| Compound | Symmetry | Case | Method | Remark | Result |
|---|---|---|---|---|---|
| PdNi4Cu4 | I4/mmm | (001) surface, 7.1 Å film | HSEsol | - | D(E) averaged from about 0.2 eV below to about 0.2 eV above EF 0.242 states/eV per atom; maximum local spin moment 0.999 μ_B |
| Sc2Ni6Si | - | (100) film, about 8 Å thick (on the ordered crystal's own axes), with Co for the outermost Ni | GAM | - | D(E) averaged from about 0.2 eV below to about 0.2 eV above EF 1.146 states/eV per atom; near-EF spin polarization -36.28 %; maximum local spin moment 1.451 μ_B |
| Ag3AuBa3 | - | (100)-oriented film, ≈11-Å-thick layer with the outermost Ag substituted by Cd, indices in the ordered crystal's lattice basis | r2SCAN meta-GGA | - | D(E) averaged from about 0.2 eV below to about 0.2 eV above EF 0.663 states/eV per atom |
| BiAuCa | No. 216 | - | HSE12s | - | D(E) averaged from about 0.2 eV below to about 0.2 eV above EF 0.068 states/eV per atom |
| Cu2Ag | No. 139 | - | BEEF-vdW | - | D(E) averaged from about 0.2 eV below to about 0.2 eV above EF 0.279 states/eV per atom; average electron speed at the Fermi level 10.60 10⁵ m/s |
| Zn2RuSi | No. 194 | (10-10) face, thickness t = 3.4 Å | r2SCAN+SOC | doubtful | D(E) averaged from about 0.2 eV below to about 0.2 eV above EF 0.405 states/eV per atom |
| Sn2Ga3PtCa3 | No. 189 | (10-10) face, thickness t = 6.2 Å | r2SCAN meta-GGA | - | D(E) averaged from about 0.2 eV below to about 0.2 eV above EF 0.714 states/eV per atom |
| TcCs2Br4I2 | No. 139 | (100) face, thickness t = 15.5 Å | rev-vdW-DF2 | - | D(E) averaged from about 0.2 eV below to about 0.2 eV above EF 1.504 states/eV per atom |
| Ti6Ni2N | C2/m | (100) surface, 15.1 Å film | HSE06 hybrid DFT | - | D(E) averaged from about 0.2 eV below to about 0.2 eV above EF 0.546 states/eV per atom |
| SnFe8 | No. 139 | - | r2SCAN meta-GGA | doubtful: it relaxed to a cell whose proportions differ from the given one's by over 8% | D(E) averaged from about 0.2 eV below to about 0.2 eV above EF 0.674 states/eV per atom; near-EF spin polarization -51.29 %; maximum local spin moment 2.866 μ_B |
| ordered Sr0.7Ca0.3 | No. 2 | (100) face, thickness t = 11.1 Å | v2-sregTM | doubtful | D(E) averaged from about 0.2 eV below to about 0.2 eV above EF 1.454 states/eV per atom |
| HfNbTi2O8 | Cmmm | (010) surface, 10.0 Å film | AM05 | - | D(E) averaged from about 0.2 eV below to about 0.2 eV above EF 0.432 states/eV per atom; near-EF spin polarization 42.60 %; maximum local spin moment 0.616 μ_B |
| post-perovskite IrCaO3 | - | (110) face, thickness t = 12.1 Å | r2SCAN meta-GGA | - | D(E) averaged from about 0.2 eV below to about 0.2 eV above EF 0.357 states/eV per atom; near-EF spin polarization -32.66 % |
| Ca2PdCuAl4 | Amm2 | (010) surface, 6.2 Å film | DFT (PBEsol) | - | D(E) averaged from about 0.2 eV below to about 0.2 eV above EF 0.717 states/eV per atom |
| NbZr3C2N2 | No. 187 | - | OFR2 | - | D(E) averaged from about 0.2 eV below to about 0.2 eV above EF 0.374 states/eV per atom |
| Sn2Ti6O | No. 225 | (111) face, thickness t = 4.8 Å | r2SCAN meta-GGA | - | D(E) averaged from about 0.2 eV below to about 0.2 eV above EF 1.128 states/eV per atom |
| Pd5Sn | R32 | (10-10) surface, 8.3 Å film | r2SCAN meta-GGA | doubtful | D(E) averaged from about 0.2 eV below to about 0.2 eV above EF 0.912 states/eV per atom |
| GaMg3 | No. 221 | (111) face, thickness t = 12.4 Å | optB86b-vdW | doubtful | D(E) averaged from about 0.2 eV below to about 0.2 eV above EF 0.420 states/eV per atom |
| BiY6Se5 | No. 12 | (010) face, thickness t = 18.4 Å | r2SCAN+SOC | - | D(E) averaged from about 0.2 eV below to about 0.2 eV above EF 0.440 states/eV per atom |
| NiTi | Pnma | (010) surface, 6.1 Å film | r2SCAN+rVV10 | - | D(E) averaged from about 0.2 eV below to about 0.2 eV above EF 1.194 states/eV per atom |
| Ni2HfB2 | No. 139 | (100) face, thickness t = 5.1 Å | HSEsol | - | D(E) averaged from about 0.2 eV below to about 0.2 eV above EF 0.547 states/eV per atom |
| Y2CoZn | P4/mmm | - | HSEsol | - | D(E) averaged from about 0.2 eV below to about 0.2 eV above EF 0.439 states/eV per atom; near-EF spin polarization 12.55 %; maximum local spin moment 1.656 μ_B |
| TiMoTaC3 | C2/m | (010) surface, 13.9 Å film | r2SCAN meta-GGA | - | D(E) averaged from about 0.2 eV below to about 0.2 eV above EF 0.477 states/eV per atom |
| Sn2Ag4Au3 | No. 12 | (100) face, thickness t = 8.9 Å | r2SCAN meta-GGA | doubtful | D(E) averaged from about 0.2 eV below to about 0.2 eV above EF 0.275 states/eV per atom |
| Al3Zn2 | No. 164 | (0001) face, thickness t = 11.5 Å | r2SCAN meta-GGA | - | D(E) averaged from about 0.2 eV below to about 0.2 eV above EF 0.421 states/eV per atom |
| Al4CuNi5 | No. 123 | (110) face, thickness t = 8.1 Å | DFT-LDA | doubtful | D(E) averaged from about 0.2 eV below to about 0.2 eV above EF 0.533 states/eV per atom |
| CuLaMg | No. 189 | (10-10) face, thickness t = 13.2 Å | EV93 | - | D(E) averaged from about 0.2 eV below to about 0.2 eV above EF 1.091 states/eV per atom |
| NiMgSi | No. 129 | (100) face, thickness t = 7.7 Å | r2SCAN+rVV10 | - | D(E) averaged from about 0.2 eV below to about 0.2 eV above EF 0.419 states/eV per atom |
| NiCo2Rh | No. 139 | (100) face, thickness t = 7.1 Å | vdW-DF2 | - | D(E) averaged from about 0.2 eV below to about 0.2 eV above EF 1.420 states/eV per atom; near-EF spin polarization -58.49 %; maximum local spin moment 1.881 μ_B |
| Ir2UGe2 | No. 129 | - | vdW-DF2 | not the ground state | D(E) averaged from about 0.2 eV below to about 0.2 eV above EF 1.280 states/eV per atom; near-EF spin polarization 54.05 %; maximum local spin moment 2.139 μ_B |
| Sn2AlTi5 | No. 140 | (101) face, thickness t = 11.5 Å | DFT-LDA | - | D(E) averaged from about 0.2 eV below to about 0.2 eV above EF 1.303 states/eV per atom |
| Ru3Cr | No. 187 | - | OFR2 | - | D(E) averaged from about 0.2 eV below to about 0.2 eV above EF 0.983 states/eV per atom; average electron speed at the Fermi level 4.342 10⁵ m/s |